First-principles data

BaAs2 in C2/c, monoclinic | DFT-HSE06 | calculated band gap Eg: 0.74 eV